Calculations on ScNi4Si3 [P21/m] with DFT-r2SCAN yield a volume of 13 Å³/atom.
With DFT-r2SCAN, we obtain for MoSiC₂ [R3m] a shear modulus of 166 GPa and a Young's modulus of 414 GPa.
Calculations on ZrRe₂B₃ [Cmcm] with DFT-r2SCAN yield an energy of formation of -0.4 eV/atom.
Calculations on FeTiSnO₆ [P2₁] with r2SCAN+U+rVV10 yield an energy of formation of -2.2 eV/atom.
With r2SCAN+rVV10, we obtain for HfRuTaO₇ [Cc] a density of 8.16 g/cm³ and a cohesive energy of 6.75 eV/atom.
With DFT-r2SCAN, we obtain for Nb2Si [I4/mcm] (no spin) a calculated band gap of 0.0 eV.
With r2SCAN+U+rVV10, we obtain for Co₂Sb₂O₅ [P2₁/c] a calculated least direct gap of 2.22 eV.
With r2SCAN+rVV10, we obtain for Al₂RhSe₅ [P2₁/c] a net moment of 0.0 μB/atom.